non-crystalline SiO2 with 4.1 surface OH groups per square nanometer, reaction O-H* + HfCl4 → O-HfCl3* + HCl at a full inhibitor layer of 2,2,6,6-tetramethyl-3,5-heptanedione (enol) (bound by Hthd + OH* → C11H19O2* + H2O; 1.4 per nm²), 1.45 nm² cell / optB88-vdW//r2SCAN+rVV10 (remark: not checked against measurements; a higher saddle may lie on the way; an unconfirmed saddle; one patch of a glass that a learned potential made; the reference layer relaxed to a lower form; the slab has a lower form) / ΔE‡ relative to the separated reactants: -0.45 eV / transition-state energy relative to the adsorbed state: 0.65 eV / inhibitor-induced shift in transition-state energy (inhibited minus uninhibited surface, each at its best site): 0.24 eV
amorphous HfO2, reaction Hf-O + H2 → Hf-H + H-O of one molecule with one Hf-O bond, at one 2.2 Å bond picked as typical, with the attacked Hf bonded to 8 O, and the leaving O to 3 Hf at angles of 103° and 144° to the bond / PBE0-D3(BJ) on r2SCAN+rVV10 geometries (remark: barely checked against measurements; a learned potential made the glass; other bonds change too; probably about 0.2 eV too low, to judge by coupled cluster on molecules; the search is unsure in glasses with a metal; the attacked bond doesn't fully break; a higher saddle may lie on the way) / energy of the transition state with respect to the separated reactants (free molecule and glass): 2.50 eV
bare W(110) surface, reaction Mo(NtBu)2(NMe2)2 → Mo(NtBu)2(NMe2)* + NMe2* (Mo(NtBu)2(NMe2)2 = bis(tert-butylimido)bis(dimethylamido)molybdenum) at a full inhibitor layer of (dimethylamino)trimethylsilane (bound by SiMe3(NMe2) → SiC5H14N* + ½ H2; 2.0 per nm²), 1.48 nm² cell / r2SCAN+rVV10 (remark: not checked against measurements; an unconfirmed saddle; the inhibitors move aside, over an unknown barrier) / ΔE‡ relative to the separated reactants: 1.94 eV / transition-state energy relative to the adsorbed state: 2.64 eV / inhibitor-induced shift in transition-state energy (inhibited minus uninhibited surface, each at its best site): 7.38 eV
amorphous Al2O3 with 7.2 OH per nm², reaction O-[C3H9Si]* + AlMe3 → O-AlMe2* + [C3H9Si]Me (AlMe3 = trimethylaluminium) at a full inhibitor layer of (dimethylamino)trimethylsilane (bound by SiMe3(NMe2) + H* → SiC3H9* + C2H7N; 2.7 per nm²), 1.11 nm² cell / HSE06-D3(BJ)//r2SCAN+rVV10 (remark: not checked against measurements; one patch of a glass that a learned potential made; the slab has a lower form) / ΔE‡ relative to the separated reactants: 0.54 eV / transition-state energy relative to the adsorbed state: 1.40 eV / final-state energy with products adsorbed, relative to reactants at infinite separation: -0.61 eV / reaction energy between isolated reactants and isolated products: 0.07 eV
amorphous Si3N4 film surface with NH2 and NH site densities of 4.3 and 4.3 nm⁻², respectively, reaction N-H* + Mo(MeCp)(CO)2(NO) → N-Mo(CO)2(NO)* + MeCpH (Mo(MeCp)(CO)2(NO) = dicarbonyl(methylcyclopentadienyl)(nitrosyl)molybdenum) at a full inhibitor layer of acetylacetone (enol) (bound by Hacac + NH2* → C5H7O2* + NH3; 3.4 per nm²), 1.16 nm² cell / rev-vdW-DF2//r2SCAN+rVV10 (remark: not checked against measurements; from a constrained structure, not a true saddle; its edge-sharing tetrahedra may be unusually reactive; one patch of a glass that a learned potential made; the slab has a lower form) / ΔE‡ relative to the separated reactants: 5.33 eV / transition-state energy relative to the adsorbed state: 5.88 eV / inhibitor-induced shift in transition-state energy (inhibited minus uninhibited surface, each at its best site): 4.60 eV
bare Ru(0001) surface, reaction Ru(EtCp)2 → C14H17Ru* + H* (by C-H scission; Ru(EtCp)2 = bis(ethylcyclopentadienyl)ruthenium) at a full inhibitor layer of isopropanol (bound by iPrOH → C3H7O* + ½ H2; 3.8 per nm²), less one molecule per cell,, 1.57 nm² cell / rev-vdW-DF2//r2SCAN+rVV10 (remark: not checked against measurements; a lower path may exist; the inhibitors move aside, over an unknown barrier; the top may be a constrained point on the way into the layer) / ΔE‡ relative to the separated reactants: 0.95 eV / transition-state energy relative to the adsorbed state: 1.44 eV / inhibitor-induced shift in transition-state energy (inhibited minus uninhibited surface, each at its best site): 2.78 eV